Simulation summary

| Compound | Symmetry | Functional | Result |
|---|---|---|---|
| Na3NiH5 | Cmcm | HSE06 hybrid DFT | calculated least direct gap 2.10 eV; calculated band gap with spin-orbit coupling 1.62 eV |
| AgTeO2F | P21/m | HSE06 hybrid DFT | calculated least direct gap 3.07 eV; calculated band gap with spin-orbit coupling 3.01 eV; calculated least direct gap with spin-orbit coupling 3.01 eV |
| barium thiocyanate (Ba(SCN)2) | C2/c | GW (G₀W₀@r²SCAN) | calculated least direct gap 6.70 eV; quasiparticle weight at valence top 0.79; quasiparticle weight at conduction bottom 0.82; calculated band gap with spin-orbit coupling 6.69 eV; calculated least direct gap with spin-orbit coupling 6.71 eV |
| Rb2LiLuBr6 | Fm-3m | HSE06 hybrid DFT | calculated least direct gap 5.56 eV; calculated band gap with spin-orbit coupling 5.46 eV; calculated least direct gap with spin-orbit coupling 5.46 eV |
| Y7RhBr12 | R-3 | r²SCAN+rVV10 | calculated least direct gap 0.20 eV |
| CuHgMnSnSe4 | I-4 | r²SCAN+rVV10 | calculated least direct gap 0.25 eV; calculated band gap with spin-orbit coupling 0.11 eV |
| Rb-struvite (RbMgPO4·6H2O) | - | r²SCAN+rVV10 | calculated least direct gap 5.47 eV |
| CaAg2IrF8 | P2/m | HSE06 hybrid DFT | calculated least direct gap 0.64 eV |